Relaxed structures from a DFT study of B on C's site at the perfect 60° dislocation in C (Fd-3m)

They can include metastable forms and reference structures, such as a clean host or a free molecule. Learned potentials proposed many of the starting structures, and made any amorphous part.

The defect in the dipole's cell (BC575, charge -1), relaxed in r2SCAN:
576
Lattice="12.0139 -12.4428 -0.6618 14.2418 12.4428 0.4701 0 0 10.0687" pbc="T T T"
C 15.667 -0.242 -0.063
C 17.012 0.33 -0.078
C 12.979 -10.643 0.023
C 14.508 -10.136 0.042
C 10.179 -2.404 0.029
C 14.495 -2.346 0.02
C 11.556 -1.852 -0.009
C 15.919 -1.793 0.022
C 10.147 -10.104 0.057
C 10.25 -8.562 0.097
C 14.615 -8.584 0.074
C 11.709 -8.051 0.08
C 16.134 -8.088 0.107
C 11.744 -6.508 0.09
C 16.152 -6.504 0.113
C 8.885 -6.012 0.147
C 13.196 -5.986 0.081
C 8.873 -4.51 0.131
C 13.163 -4.433 0.064
C 17.616 -4.361 0.135
C 10.269 -3.951 0.081
C 14.603 -3.902 0.063
C 7.423 -2.122 0.141
C 7.451 -6.495 0.22
C 17.644 -5.973 0.153
C 19.118 -3.78 0.182
C 19.054 -2.155 0.162
C 7.207 -0.683 0.198
C 6.018 -4.046 0.326
C 20.82 -1.666 0.312
C 4.585 -4.474 0.394
C 6.042 -2.59 0.359
C 25.5 -0.262 0.429
C 21.176 -0.126 0.372
C 22.689 0.307 0.433
C 3.331 -1.868 0.522
C 22.929 1.858 0.542
C 3.571 -0.316 0.631
C 0.761 0.254 0.635
C 5.083 0.116 0.695
C 20.211 2.573 0.711
C 20.236 4.032 0.736
C 21.671 4.461 0.669
C 5.44 1.658 0.754
C 18.807 6.483 0.843
C 19.055 0.672 0.892
C 7.203 2.148 0.905
C 7.141 3.773 0.884
C 8.643 4.353 0.931
C 17.389 4.504 0.928
C 8.615 5.965 0.913
C 17.371 6.004 0.921
C 10.334 1.779 1.045
C 18.84 2.097 0.962
C 11.761 2.332 1.046
C 16.074 2.385 1.033
C 11.654 3.891 1.003
C 15.993 3.937 0.982
C 13.096 4.422 1.001
C 13.063 5.976 0.984
C 10.108 6.496 0.953
C 14.515 6.497 0.974
C 14.55 8.041 0.984
C 10.126 8.08 0.958
C 11.646 8.575 0.991
C 16.01 8.553 0.967
C 11.753 10.127 1.023
C 16.113 10.094 1.007
C 13.282 10.634 1.041
C 9.235 -0.342 1.146
C 10.588 0.221 1.132
C 14.697 1.842 1.082
C 13.517 -0.266 1.183
C 17.864 -0.116 1.211
C 14.907 0.279 1.167
C 10.813 -10.629 1.293
C 12.302 -10.117 1.294
C 12.411 -8.57 1.327
C 13.899 -8.058 1.333
C 13.93 -6.502 1.342
C 10.999 -4.455 1.339
C 15.371 -4.409 1.341
C 12.416 -3.92 1.315
C 12.313 -2.365 1.269
C 16.738 -2.284 1.322
C 9.448 -1.922 1.285
C 13.718 -1.827 1.254
C 18.218 -1.666 1.345
C 9.559 -8.037 1.377
C 9.593 -6.517 1.39
C 18.394 -6.504 1.438
C 11.025 -5.994 1.356
C 15.406 -5.982 1.357
C 8.167 -4.052 1.417
C 16.839 -3.856 1.363
C 8.131 -2.585 1.359
C 6.731 -6.006 1.52
C 6.737 -4.531 1.533
C 19.877 -4.319 1.475
C 21.409 -3.823 1.545
C 21.488 -2.25 1.578
C 23.087 -1.776 1.627
C 20.507 0.516 1.595
C 3.892 -3.943 1.691
C 3.96 -2.426 1.74
C 5.364 -2.013 1.702
C 23.328 -0.233 1.68
C 24.845 0.266 1.702
C 22.282 2.409 1.839
C 7.132 -0.624 1.898
C 5.663 -0.498 1.935
C 1.42 -0.275 1.885
C 2.943 0.225 1.91
C 20.858 1.993 1.871
C 22.36 3.929 1.888
C 3.176 1.766 1.961
C 4.771 2.238 2.009
C 4.852 3.813 2.04
C 6.382 4.309 2.109
C 19.524 4.507 2.051
C 19.526 5.987 2.063
C 7.865 6.496 2.146
C 8.038 1.68 2.227
C 18.17 2.484 2.248
C 9.421 3.85 2.22
C 18.11 4.001 2.177
C 10.889 4.401 2.242
C 15.259 4.444 2.24
C 10.854 5.974 2.226
C 15.232 5.984 2.225
C 12.33 6.492 2.24
C 16.662 6.514 2.191
C 12.361 8.049 2.249
C 16.695 8.029 2.205
C 8.342 0.148 2.303
C 12.536 1.816 2.333
C 16.831 1.896 2.307
C 9.52 2.281 2.26
C 13.939 2.353 2.317
C 13.841 3.909 2.268
C 13.85 8.561 2.254
C 13.96 10.108 2.288
C 15.452 10.621 2.289
C 11.349 -0.291 2.425
C 12.738 0.253 2.411
C 17.11 0.352 2.447
C 12.978 -10.642 2.54
C 14.5 -2.338 2.538
C 11.556 -1.853 2.513
C 15.933 -1.785 2.541
C 15.715 -0.229 2.465
C 10.147 -10.103 2.571
C 14.505 -10.134 2.559
C 10.25 -8.561 2.612
C 14.614 -8.583 2.591
C 11.709 -8.051 2.596
C 16.133 -8.087 2.624
C 11.745 -6.507 2.607
C 16.152 -6.504 2.63
C 13.197 -5.985 2.598
C 13.164 -4.431 2.581
C 10.27 -3.954 2.603
C 14.606 -3.899 2.58
C 10.181 -2.406 2.551
C 7.386 -2.044 2.571
C 7.45 -6.501 2.739
C 8.885 -6.017 2.673
C 17.644 -5.973 2.67
C 8.874 -4.518 2.658
C 17.616 -4.361 2.652
C 19.117 -3.78 2.697
C 19.059 -2.15 2.677
C 6.021 -4.027 2.838
C 20.791 -1.668 2.825
C 4.587 -4.465 2.908
C 6.04 -2.553 2.861
C 25.504 -0.262 2.946
C 21.085 -0.126 2.87
C 22.668 0.312 2.938
C 3.338 -1.868 3.046
C 22.926 1.859 3.054
C 3.596 -0.322 3.164
C 5.183 0.117 3.232
C 0.758 0.254 3.152
C 20.22 2.541 3.238
C 21.672 4.454 3.189
C 5.473 1.66 3.277
C 20.238 4.015 3.259
C 7.198 2.141 3.423
C 7.143 3.773 3.404
C 8.643 4.353 3.449
C 17.386 4.507 3.438
C 8.615 5.965 3.431
C 17.373 6.007 3.425
C 18.809 6.489 3.357
C 18.872 2.034 3.537
C 16.078 2.395 3.548
C 11.652 3.889 3.52
C 15.989 3.943 3.495
C 13.095 4.421 3.519
C 13.062 5.976 3.502
C 10.108 6.495 3.47
C 14.515 6.497 3.492
C 14.55 8.041 3.503
C 10.126 8.079 3.476
C 11.646 8.574 3.508
C 16.01 8.553 3.486
C 11.756 10.126 3.54
C 16.115 10.095 3.529
C 10.541 0.219 3.638
C 10.323 1.775 3.56
C 14.701 1.843 3.589
C 11.756 2.328 3.564
C 13.283 10.633 3.558
C 9.147 -0.363 3.655
C 13.519 -0.263 3.691
C 14.909 0.281 3.676
C 10.812 -10.629 3.809
C 12.301 -10.117 3.811
C 12.411 -8.57 3.844
C 12.418 -3.919 3.832
C 12.315 -2.364 3.785
C 16.738 -2.29 3.84
C 9.429 -1.907 3.793
C 13.72 -1.825 3.769
C 17.917 -0.156 3.798
C 13.899 -8.058 3.851
C 9.565 -8.036 3.895
C 9.597 -6.521 3.908
C 13.93 -6.502 3.859
C 11.027 -5.995 3.873
C 15.406 -5.982 3.874
C 11.002 -4.455 3.857
C 15.371 -4.41 3.858
C 8.148 -4.015 3.92
C 16.838 -3.858 3.881
C 8.095 -2.501 3.86
C 18.22 -1.688 3.874
C 18.394 -6.503 3.955
C 6.732 -5.999 4.034
C 6.734 -4.521 4.045
C 19.877 -4.317 3.991
C 21.409 -3.821 4.06
C 21.49 -2.247 4.091
C 23.087 -1.775 4.139
C 3.9 -3.94 4.209
C 5.409 -2.006 4.228
C 23.321 -0.233 4.189
C 24.843 0.267 4.214
C 20.599 0.49 4.165
C 19.129 0.615 4.203
C 3.981 -2.42 4.261
C 1.416 -0.274 4.397
C 2.933 0.225 4.419
C 20.897 2.005 4.396
C 22.302 2.417 4.358
C 22.369 3.934 4.407
C 5.759 -0.532 4.513
C 3.174 1.768 4.472
C 4.772 2.241 4.523
C 4.852 3.815 4.556
C 6.382 4.311 4.626
C 19.522 4.519 4.564
C 19.527 5.995 4.576
C 18.13 2.576 4.74
C 9.418 3.846 4.737
C 18.091 4.043 4.681
C 10.853 5.973 4.743
C 15.234 5.984 4.743
C 7.865 6.497 4.663
C 16.666 6.507 4.708
C 16.699 8.028 4.721
C 8.037 1.657 4.756
C 12.539 1.816 4.847
C 16.811 1.913 4.816
C 9.517 2.273 4.779
C 13.945 2.354 4.832
C 13.842 3.909 4.785
C 10.887 4.399 4.76
C 15.261 4.444 4.76
C 12.33 6.492 4.758
C 12.36 8.049 4.766
C 13.848 8.561 4.772
C 13.959 10.108 4.805
C 15.448 10.621 4.805
C 11.349 -0.291 4.935
C 8.395 0.105 4.891
C 12.74 0.255 4.919
C 11.556 -1.851 5.025
C 15.671 -0.229 4.97
C 17.025 0.334 4.956
C 12.98 -10.642 5.058
C 10.15 -10.103 5.091
C 14.508 -10.136 5.076
C 10.252 -8.561 5.131
C 14.615 -8.584 5.109
C 11.71 -8.05 5.114
C 16.134 -8.088 5.142
C 11.745 -6.507 5.124
C 16.152 -6.504 5.147
C 13.197 -5.985 5.115
C 13.164 -4.431 5.099
C 10.269 -3.951 5.115
C 14.605 -3.899 5.098
C 10.179 -2.404 5.064
C 14.497 -2.341 5.055
C 15.924 -1.787 5.056
C 8.885 -6.011 5.181
C 17.644 -5.973 5.188
C 8.873 -4.509 5.165
C 17.616 -4.361 5.17
C 19.119 -3.781 5.217
C 19.056 -2.155 5.196
C 7.423 -2.122 5.176
C 7.207 -0.683 5.232
C 7.452 -6.493 5.254
C 20.822 -1.666 5.346
C 4.585 -4.474 5.428
C 6.018 -4.046 5.36
C 6.042 -2.59 5.393
C 21.179 -0.124 5.405
C 25.501 -0.262 5.464
C 22.692 0.307 5.468
C 3.331 -1.867 5.556
C 22.935 1.86 5.575
C 3.571 -0.316 5.665
C 5.083 0.116 5.729
C 0.761 0.254 5.67
C 20.22 2.58 5.737
C 21.675 4.464 5.703
C 5.44 1.658 5.788
C 20.242 4.036 5.771
C 19.055 0.676 5.902
C 7.202 2.148 5.939
C 7.141 3.774 5.918
C 8.615 5.965 5.947
C 18.808 6.483 5.878
C 18.836 2.116 5.953
C 11.654 3.891 6.037
C 15.99 3.941 6.02
C 8.643 4.353 5.965
C 13.095 4.422 6.036
C 17.388 4.5 5.969
C 13.063 5.976 6.018
C 17.373 6.002 5.951
C 10.108 6.496 5.987
C 14.515 6.498 6.009
C 14.55 8.042 6.018
C 10.126 8.08 5.993
C 11.646 8.575 6.025
C 16.009 8.555 6.001
C 16.113 10.095 6.04
C 10.334 1.779 6.079
C 14.702 1.842 6.11
C 11.76 2.332 6.08
C 16.081 2.393 6.073
C 11.753 10.127 6.058
C 13.282 10.634 6.076
C 9.235 -0.342 6.18
C 13.518 -0.264 6.216
C 17.865 -0.111 6.247
C 10.587 0.221 6.166
C 14.909 0.282 6.201
C 10.813 -10.629 6.328
C 12.302 -10.117 6.328
C 12.417 -3.919 6.349
C 12.314 -2.363 6.303
C 9.448 -1.922 6.319
C 13.719 -1.825 6.288
C 12.412 -8.57 6.362
C 13.899 -8.058 6.368
C 9.561 -8.036 6.411
C 9.594 -6.516 6.424
C 13.93 -6.501 6.376
C 11.026 -5.994 6.39
C 15.406 -5.981 6.392
C 11 -4.454 6.374
C 15.372 -4.408 6.375
C 16.84 -3.854 6.397
C 8.131 -2.585 6.393
C 16.74 -2.281 6.357
C 18.221 -1.664 6.38
C 18.394 -6.504 6.472
C 19.877 -4.319 6.509
C 8.167 -4.052 6.452
C 6.732 -6.005 6.555
C 6.738 -4.53 6.567
C 21.408 -3.823 6.579
C 21.488 -2.249 6.612
C 20.504 0.526 6.619
C 3.892 -3.942 6.724
C 5.365 -2.013 6.736
C 23.087 -1.776 6.662
C 23.328 -0.233 6.715
C 24.845 0.266 6.736
C 3.96 -2.426 6.774
C 7.132 -0.624 6.932
C 1.42 -0.275 6.92
C 2.943 0.225 6.945
C 20.863 2 6.9
C 22.286 2.41 6.866
C 22.362 3.931 6.922
C 5.663 -0.498 6.969
C 3.176 1.766 6.995
C 4.771 2.238 7.044
C 4.852 3.813 7.075
C 6.382 4.309 7.143
C 19.525 4.509 7.088
C 19.527 5.988 7.098
C 18.11 4.004 7.214
C 7.865 6.496 7.18
C 16.662 6.516 7.223
C 16.694 8.03 7.236
C 8.342 0.148 7.337
C 8.038 1.68 7.261
C 16.832 1.898 7.344
C 9.52 2.282 7.295
C 13.939 2.354 7.348
C 18.171 2.487 7.266
C 9.421 3.85 7.254
C 13.84 3.91 7.302
C 10.888 4.401 7.277
C 15.258 4.444 7.279
C 10.854 5.974 7.26
C 15.232 5.985 7.259
C 12.33 6.493 7.275
C 12.361 8.049 7.283
C 13.85 8.561 7.289
C 13.961 10.108 7.323
C 15.452 10.621 7.324
C 12.737 0.254 7.444
C 12.536 1.816 7.364
C 11.556 -1.853 7.547
C 11.349 -0.291 7.459
C 15.716 -0.228 7.498
C 17.111 0.355 7.483
C 12.978 -10.642 7.575
C 10.145 -10.103 7.605
C 14.505 -10.134 7.593
C 10.249 -8.561 7.647
C 14.614 -8.583 7.626
C 11.709 -8.051 7.631
C 11.745 -6.507 7.641
C 13.197 -5.985 7.632
C 13.164 -4.431 7.615
C 10.27 -3.953 7.637
C 14.606 -3.898 7.615
C 10.181 -2.406 7.585
C 14.5 -2.338 7.572
C 7.386 -2.043 7.605
C 15.934 -1.784 7.576
C 16.133 -8.087 7.659
C 16.152 -6.504 7.664
C 8.886 -6.016 7.707
C 17.644 -5.972 7.704
C 8.875 -4.517 7.693
C 17.616 -4.361 7.686
C 19.116 -3.78 7.731
C 19.059 -2.148 7.713
C 7.451 -6.5 7.774
C 4.588 -4.464 7.942
C 6.021 -4.026 7.872
C 6.041 -2.552 7.895
C 20.787 -1.666 7.858
C 21.076 -0.124 7.903
C 25.503 -0.262 7.981
C 22.664 0.314 7.969
C 3.338 -1.869 8.08
C 22.923 1.86 8.087
C 3.596 -0.322 8.198
C 0.758 0.254 8.187
C 21.672 4.455 8.223
C 5.183 0.117 8.266
C 5.473 1.66 8.311
C 20.231 2.536 8.255
C 20.24 4.014 8.293
C 7.143 3.773 8.438
C 18.809 6.491 8.392
C 18.901 2.019 8.514
C 7.198 2.141 8.457
C 15.992 3.941 8.532
C 8.643 4.353 8.483
C 17.386 4.518 8.475
C 8.615 5.965 8.465
C 13.063 5.975 8.536
C 17.37 6.012 8.453
C 10.108 6.495 8.505
C 14.515 6.497 8.527
C 14.55 8.041 8.537
C 10.126 8.079 8.51
C 11.646 8.574 8.543
C 16.011 8.553 8.52
C 10.324 1.776 8.594
C 14.696 1.843 8.617
C 11.757 2.328 8.597
C 16.073 2.388 8.588
C 11.652 3.889 8.554
C 13.095 4.421 8.553
C 11.755 10.126 8.575
C 16.115 10.094 8.563
C 13.283 10.633 8.593
C 9.147 -0.363 8.689
C 13.519 -0.264 8.724
C 10.542 0.22 8.672
C 14.906 0.279 8.71
C 10.809 -10.629 8.843
C 12.3 -10.117 8.845
C 12.315 -2.365 8.819
C 9.429 -1.907 8.827
C 13.718 -1.826 8.803
C 17.912 -0.152 8.835
C 12.41 -8.57 8.879
C 13.899 -8.058 8.885
C 9.563 -8.037 8.929
C 9.596 -6.521 8.942
C 13.929 -6.502 8.894
C 11.026 -5.995 8.908
C 15.405 -5.983 8.909
C 11.002 -4.456 8.891
C 15.37 -4.411 8.892
C 12.418 -3.92 8.866
C 16.838 -3.858 8.915
C 8.096 -2.5 8.895
C 16.737 -2.29 8.875
C 18.219 -1.685 8.909
C 18.394 -6.503 8.989
C 19.877 -4.316 9.026
C 8.149 -4.013 8.954
C 6.734 -5.996 9.068
C 6.736 -4.519 9.079
C 21.408 -3.821 9.094
C 21.488 -2.245 9.125
C 3.9 -3.94 9.243
C 23.085 -1.775 9.173
C 23.318 -0.232 9.223
C 24.841 0.267 9.248
C 20.59 0.487 9.201
C 19.123 0.626 9.214
C 3.981 -2.42 9.296
C 5.409 -2.006 9.262
C 1.416 -0.275 9.431
C 20.89 2.003 9.429
C 22.296 2.415 9.393
C 22.366 3.932 9.442
C 5.759 -0.532 9.548
C 2.933 0.225 9.454
C 3.174 1.767 9.506
C 4.772 2.241 9.557
C 4.851 3.815 9.59
C 19.518 4.525 9.598
C 19.534 5.998 9.61
C 18.091 4.076 9.709
C 6.382 4.311 9.66
C 7.865 6.497 9.697
C 16.666 6.508 9.742
C 8.038 1.657 9.79
C 9.518 2.273 9.813
B 18.128 2.568 9.768
C 9.419 3.846 9.772
C 13.843 3.909 9.82
C 10.888 4.399 9.794
C 15.262 4.442 9.794
C 10.853 5.973 9.777
C 15.235 5.983 9.777
C 12.33 6.492 9.792
C 12.36 8.049 9.8
C 16.699 8.028 9.756
C 13.849 8.561 9.806
C 13.959 10.108 9.839
C 15.448 10.621 9.84
C 8.395 0.105 9.925
C 12.539 1.816 9.881
C 16.777 1.886 9.854
C 13.944 2.353 9.866
C 11.349 -0.291 9.969
C 12.74 0.255 9.953
